Calculations on a free-standing 0.76 nm thick (100) film of cubic metallic rhodium [Fm$\bar{3}$m, #225] (4 atomic planes, ordered array of 6.9 N adatoms per nm² on the upper surface) with RPBE on rescaled r2SCAN geometries (remark: not checked against measurements) yield an E$_{ads}$ per N atom (vs. ½ N$_{2}$, negative = exothermic, ZPE excluded) of -0.30 eV.